amorphous gallium zinc oxide with an atomic Ga:Zn ratio of 5:1, O atom (bonded to 2 Ga and 1 Zn; 2.79 Å from the defect) at an O vacancy (charge +2; the missing O was bonded to 2 Ga and 1 Zn; nearest metals Zn at 2.1 Å, Ga at 2.4 Å, Ga at 2.6 Å, Ga at 2.9 Å and Ga at 3.2 Å) by LAK on r2SCAN geometries (remark: such values missed their lab check; a learned potential made the glass) -> oxygen-17 quadrupolar coupling C_Q 5.30 MHz
amorphous In-Ga oxide (In:Ga = 2:1), O atom (bonded to 4 In; 3.97 Å from the defect) at an O vacancy holding two H (charge 0; as two H on metals; the missing O was bonded to 4 In; nearest metals In at 2.2 Å, In at 2.2 Å, In at 2.3 Å, In at 2.4 Å and Ga at 3.7 Å) by DFT (r2SCAN) (remark: such values missed their lab check; a learned potential made the glass; the sign means little, as η is near 1) -> oxygen-17 quadrupolar coupling C_Q -3.18 MHz, quadrupolar asymmetry 0.92
amorphous phase of In-Ga-Zn-O with 2:3:1 cation stoichiometry, O atom (bonded to 1 In and 2 Ga; 3.63 Å from the defect) at an O vacancy holding two H (charge +2; as one H on metal and a hydroxyl; the missing O was bonded to 1 In and 2 Ga; nearest metals Ga at 1.8 Å, In at 2.2 Å, Ga at 2.5 Å, Ga at 3.4 Å and Ga at 3.8 Å) by DFT (r2SCAN) (remark: such values missed their lab check; a learned potential made the glass) -> oxygen-17 quadrupolar coupling C_Q 4.40 MHz, quadrupolar asymmetry 0.14
amorphous Ga-Zn oxide (Ga:Zn = 1:1), O atom (bonded to 2 Ga and 1 Zn; 3.52 Å from the defect) at an O vacancy holding one H (charge +1; as H on metal; the missing O was bonded to 2 Ga and 1 Zn; nearest metals Ga at 1.6 Å, Ga at 2.0 Å, Zn at 2.5 Å, Zn at 3.1 Å and Zn at 3.3 Å) by HSE06 on r2SCAN geometries (remark: such values missed their lab check; a learned potential made the glass) -> oxygen-17 quadrupolar coupling C_Q 5.04 MHz
amorphous indium gallium oxide with an atomic In:Ga ratio of 1:2, O atom (bonded to 1 In and 2 Ga; 3.31 Å from the defect) at an O vacancy holding two H (charge +2; as one H on metal and a hydroxyl; the missing O was bonded to 3 Ga; nearest metals Ga at 1.8 Å, Ga at 2.3 Å, Ga at 2.7 Å, Ga at 3.0 Å and Ga at 3.0 Å) by LAK on r2SCAN geometries (remark: such values missed their lab check; a learned potential made the glass) -> oxygen-17 quadrupolar coupling C_Q 4.42 MHz
amorphous phase of In-Ga-Zn-O with 1:4:1 cation stoichiometry, O atom (bonded to 2 Ga and 2 Zn; 2.94 Å from the defect) at an O vacancy (charge 0; the missing O was bonded to 1 In, 2 Ga and 1 Zn; nearest metals Ga at 1.5 Å, Zn at 1.8 Å, In at 2.3 Å, Ga at 2.8 Å and Zn at 3.1 Å) by DFT (r2SCAN) (remark: such values missed their lab check; a learned potential made the glass) -> oxygen-17 quadrupolar coupling C_Q 4.58 MHz, quadrupolar asymmetry 0.58
amorphous indium zinc oxide with an atomic In:Zn ratio of 1:2, O atom (bonded to 3 In and 1 Zn; 3.22 Å from the defect) at interstitial H (charge -1; as H on metal; nearest metals In at 1.9 Å, Zn at 2.0 Å, In at 2.2 Å, In at 3.2 Å and In at 3.2 Å) by HSE06 on r2SCAN geometries (remark: such values missed their lab check; a learned potential made the glass; usually not the lowest form at this charge) -> oxygen-17 quadrupolar coupling C_Q -1.70 MHz
amorphous indium zinc oxide with an atomic In:Zn ratio of 2:1, O atom (neighbours Zn at 1.95 Å (which has 5 O), In at 2.10 Å (6 O), In at 2.20 Å (5 O), In at 2.36 Å (6 O); 2.47 Å from the defect) at interstitial H (charge -1; as H on metal; nearest metals Zn at 2.0 Å, In at 2.0 Å, Zn at 2.0 Å, Zn at 2.3 Å and Zn at 3.1 Å) by LAK on r2SCAN geometries (remark: such values missed their lab check; a learned potential made the glass; it may ionize in a larger cell; usually not the lowest form at this charge) -> oxygen-17 quadrupolar coupling C_Q 2.17 MHz, quadrupolar asymmetry 0.75
amorphous gallium zinc oxide with an atomic Ga:Zn ratio of 2:1, O atom (bonded to 2 Ga and 1 Zn; 2.87 Å from the defect) at an O vacancy holding two H (charge +2; as one H on metal and a hydroxyl; the missing O was bonded to 2 Ga and 1 Zn; nearest metals Ga at 1.7 Å, Zn at 2.0 Å, Ga at 2.5 Å, Zn at 2.9 Å and Ga at 3.1 Å) by LAK on r2SCAN geometries (remark: such values missed their lab check; a learned potential made the glass; includes a lasting rearrangement of the glass) -> oxygen-17 quadrupolar coupling C_Q 4.28 MHz
amorphous phase of In-Ga-Zn-O with 3:2:1 cation stoichiometry, O atom (bonded to 2 In and 1 Ga; 3.30 Å from the defect) at an O vacancy with one H 2.9 Å away (charge -1; as H on metal; the missing O was bonded to 1 In, 1 Ga and 2 Zn; the metals nearest to the vacant site are Ga at 1.7 Å, In at 1.9 Å, Zn at 2.2 Å, Zn at 2.3 Å and In at 3.6 Å) by HSE06 on r2SCAN geometries (remark: such values missed their lab check; a learned potential made the glass; it may ionize in a larger cell; metals trap two of the electrons, and in HSE06 such forms are almost never as stable as charge +1) -> oxygen-17 quadrupolar coupling C_Q 4.16 MHz
amorphous phase of In-Ga-Zn-O with 1:3:6 cation stoichiometry, O atom (bonded to 1 In, 1 Ga and 1 Zn; 2.95 Å from the defect) at an O vacancy with one H 3.6 Å away (charge -1; as H on metal; the missing O was bonded to 4 Zn; the metals nearest to the vacant site are Zn at 1.6 Å, In at 1.6 Å, Zn at 1.9 Å, Zn at 3.3 Å and Zn at 3.5 Å) by DFT (r2SCAN) (remark: such values missed their lab check; a learned potential made the glass; metals trap two of the electrons, and in HSE06 such forms are almost never as stable as charge +1) -> oxygen-17 quadrupolar coupling C_Q 5.34 MHz, quadrupolar asymmetry 0.24
Ga2O3 in the amorphous state, O atom (bonded to 3 Ga; 3.05 Å from the defect) at an O vacancy (charge 0; the missing O was bonded to 2 Ga; nearest metals Ga at 1.4 Å, Ga at 1.6 Å, Ga at 2.7 Å, Ga at 3.6 Å and Ga at 3.6 Å) by HSE06 on r2SCAN geometries (remark: such values missed their lab check; a learned potential made the glass) -> oxygen-17 quadrupolar coupling C_Q 3.96 MHz
amorphous indium zinc oxide with an atomic In:Zn ratio of 5:1, O atom (bonded to 4 In at 2.15 to 2.32 Å), pristine, quenched model 6 by r2SCAN with semicore states (remark: such values missed their lab check; a learned potential made the glass) -> oxygen-17 quadrupolar coupling C_Q 1.79 MHz
amorphous indium gallium oxide with an atomic In:Ga ratio of 1:5, O atom (bonded to 4 Ga; to 3 Ga without the defect; 3.81 Å from the defect) at an O vacancy holding two H (charge 0; as two H on metals; the missing O was bonded to 3 Ga; nearest metals Ga at 2.0 Å, Ga at 2.1 Å, Ga at 2.5 Å, Ga at 3.4 Å and In at 3.5 Å) by LAK on r2SCAN geometries (remark: such values missed their lab check; a learned potential made the glass) -> oxygen-17 quadrupolar coupling C_Q 2.74 MHz
amorphous indium zinc oxide with an atomic In:Zn ratio of 1:5, O atom (bonded to 4 Zn; 3.31 Å from the defect) at an O vacancy (charge 0; the missing O was bonded to 1 In and 3 Zn; nearest metals Zn at 1.5 Å, Zn at 2.0 Å, Zn at 2.4 Å, In at 2.5 Å and Zn at 3.1 Å) by LAK on r2SCAN geometries (remark: such values missed their lab check; a learned potential made the glass) -> oxygen-17 quadrupolar coupling C_Q 2.56 MHz
amorphous phase of In-Ga-Zn-O with 2:1:2 cation stoichiometry, O atom (bonded to 1 In and 3 Zn; 2.96 Å from the defect) at two interstitial H from a split H2 (charge 0; as one H on metal and a hydroxyl; the metals nearest to either H are Zn at 1.6 Å, In at 2.7 Å, In at 2.8 Å, Zn at 2.8 Å and In at 3.1 Å) by LAK on r2SCAN geometries (remark: such values missed their lab check; a learned potential made the glass; the sign means little, as η is near 1) -> oxygen-17 quadrupolar coupling C_Q -3.15 MHz